Calculated properties

## TlHPO3 (P2_1/c)
r²SCAN results
compression modulus: 20 GPa